Computed values

Calculations on CaYbPI (No. 160) with r2SCAN+rVV10 yield a volume of 28.1 Å³ per atom. Calculations on Sc$_3$RhIr$_2$ (No. 164) with DFT-r2SCAN yield a volume of 16.6 Å³ per atom. With DFT-r2SCAN, we obtain for Ti2VAu (P42/mmc) a volume of 15.9 Å³ per atom. Calculations on Rh6SiB2 (Immm) with DFT-r2SCAN yield a volume of 11.8 Å³ per atom. Calculations on Sr2CaPaO6 (P21/c) with DFT-r2SCAN yield a volume of 15.7 Å³ per atom. Calculations on BaTi4Te8 (R-3m) with r2SCAN+rVV10 yield a volume of 33.4 Å³ per atom. With DFT-r2SCAN, we obtain for SrNi$_2$GeAs (No. 107) a volume of 17.7 Å³ per atom. With DFT-r2SCAN, we obtain for Na4SnSi2Se6 (C2) a volume of 25.0 Å³ per atom.